{"formula": "hexagonal La2O3", "sg": "P-3m1", "case": "Ge on La's site next to N on O's site, charge +1, spin 1/2, on the O site with 4 La at a mean 2.39 Å, about C1 symmetry, nucleus: Ge with 3 O at 1.78 to 1.82 Å and 1 N at 1.83 Å, part of the defect, 1.83 Å from the atom with the most spin", "xc": "r2SCAN on HSE06 geometries", "remark": "this charge is never the stable one; the isotropic part lacks core polarization", "isotropic hyperfine coupling A_iso of the ⁷³Ge nucleus [MHz]": 21.7, "anisotropic ⁷³Ge hyperfine coupling constant b (A∥ = a + 2b) [MHz]": -0.61}
{"formula": "α-Ge", "case": "Ga–N complex (GaGe–NGe), at the measured lattice, charge -1, spin 1/2, about C3v symmetry, nucleus: Ge with 1 N at 2.08 Å and 3 Ge at 2.50 Å, with the most spin, mean of 3 alike", "xc": "PBEsol on HSE06 geometries", "remark": "the cell is far too small for this state; sensitive to the k-mesh; the isotropic part lacks core polarization", "isotropic hyperfine coupling A_iso of the ⁷³Ge nucleus [MHz]": -47.5, "anisotropic ⁷³Ge hyperfine coupling constant b (A∥ = a + 2b) [MHz]": -1.55}
{"formula": "zinc-blende SiGe", "sg": "F-43m", "case": "P on Ge's site next to P on Si's site, an ordered alloy, charge +1, spin 1/2, about C3v symmetry, nucleus: Ge with 1 P at 2.38 Å and 3 Si at 2.39 to 2.41 Å, 2.38 Å from the atom with the most spin, mean of 3 alike", "xc": "DD-PBE0 on HSE06 geometries", "remark": "the isotropic part lacks core polarization", "isotropic hyperfine coupling A_iso of the ⁷³Ge nucleus [MHz]": 0.52, "anisotropic ⁷³Ge hyperfine coupling constant b (A∥ = a + 2b) [MHz]": -0.86}
{"formula": "sapphire (Al₂O₃)", "case": "C–Ge complex (CAl–GeAl), charge -1, spin 1/2, about C3 symmetry, nucleus: Ge with 3 O at 1.89 Å and 1 C at 1.91 Å, part of the defect and with the most spin", "xc": "HSE06", "remark": "this charge is never the stable one; the isotropic part lacks core polarization", "isotropic hyperfine coupling A_iso of the ⁷³Ge nucleus [MHz]": -877, "anisotropic ⁷³Ge hyperfine coupling constant b (A∥ = a + 2b) [MHz]": -20.6}